Computed values

At the r²SCAN level, rhombohedral (R3m) InGaZnO4 in which 6.25% of the In is replaced by Nb ([Nb] = 7.7×10²⁰ cm⁻³) (Ga and Zn in different layers, q = 0 dopant with periodic images, r2SCAN lattice of the undoped host, site point group 3m, no SOC) (remark: not checked against measurements; another form is close in energy, and other methods may prefer it; its carriers are neither clearly free nor bound) shows an E − E_VBM of the second-lowest minority-spin Nb d level in the conduction band, band average of 4.47 eV, an energy of the bottom of the second-lowest minority-spin niobium d level in the conduction band above the valence-band maximum of 4.29 eV, an E_max of the second-lowest minority-spin Nb d level in the CB, referenced to the valence band maximum of 4.72 eV, a filling of the second-lowest minority-spin Nb d level in the conduction band of 0.0 % and a Nb character of the second-lowest minority-spin Nb-d level in the CB of 52 %.